First-principles data

Task: estimate the r2SCAN+rVV10 with HSE06 band edges result for a CuAu (101)/β-gallia-type Ga₂O₃ (100) stack.
Answer: barrier height Φ_Bn 0.65 eV

Q: What does r2SCAN+rVV10 with HSE06 band edges give for a film of orthorhombic Cu₃Sn (001) on orthorhombic SrBi₂Ta₂O₉ (110) (remark: this method failed a lab check: a barrier's change between two metals on one substrate)?
A: The barrier height Φ_Bn is 0.87 eV and the barrier height Φ_Bp is 2.86 eV.

Q: What does r2SCAN with HSE06 band edges give for Tm on AlGaSb2(001) (remark: this method failed a lab check: a barrier's change between two contacts on one III–V crystal; this method failed a lab check: a barrier's change between two nitrides or other such compounds on Si or Ge; 4f levels left out)?
A: The barrier height Φ_Bn is 0.04 eV and the barrier height Φ_Bp is 0.80 eV.

Task: estimate the r2SCAN with HSE06 band edges result for ScSb on Ge (111) (remark: this method failed its lab check).
Answer: barrier height Φ_Bn -0.06 eV and barrier height Φ_Bp 0.71 eV

Task: estimate the r2SCAN+rVV10 with HSE06 band edges result for R-3m Bi4Se3(0001) on R-3m CaCN2(01-12) (remark: this method failed a lab check: a barrier's change between two metals on one substrate).
Answer: barrier height Φ_Bn 4.21 eV and barrier height Φ_Bp 0.64 eV

Q: What does r2SCAN with HSE06 band edges give for Yb₃Ge₅ on c-BN (001) (remark: this method failed its lab check)?
A: The barrier height Φ_Bn is 3.37 eV and the barrier height Φ_Bp is 2.41 eV.

Q: What does r2SCAN with HSE06 band edges give for Tm on ZnTe (001) (remark: this method failed a lab check: a barrier's change between two contacts on one III–V crystal; this method failed a lab check: a barrier's change between two nitrides or other such compounds on Si or Ge; 4f levels left out)?
A: The barrier height Φ_Bn is 0.60 eV and the barrier height Φ_Bp is 1.36 eV.

Task: estimate the r2SCAN with HSE06 band edges result for VGe₂ on H-terminated diamond (100) (remark: this method failed its lab check).
Answer: barrier height Φ_Bn 4.95 eV and barrier height Φ_Bp 0.34 eV

Q: What does r2SCAN+rVV10 with HSE06 band edges give for Sr(111) on LaAlO3(11−20) (rhombohedral perovskite structure)?
A: The barrier height Φ_Bn is 0.88 eV.

Task: estimate the r2SCAN+rVV10 with HSE06 band edges result for a film of hexagonal Ti₂AlN (0001) on rhombohedral NaNO₃ (0001) (remark: this method failed a lab check: a barrier's change between two metals on one substrate).
Answer: barrier height Φ_Bn 0.61 eV and barrier height Φ_Bp 4.53 eV

Q: What does r2SCAN with HSE06 band edges give for IrSn₂ on CdSe (0001̄) (remark: this method failed its lab check)?
A: The barrier height Φ_Bn is 0.15 eV and the barrier height Φ_Bp is 1.27 eV.

Q: What does r2SCAN with HSE06 band edges give for LaRh3 on diamond(111) (remark: this method failed its lab check)?
A: The barrier height Φ_Bn is 4.02 eV and the barrier height Φ_Bp is 1.28 eV.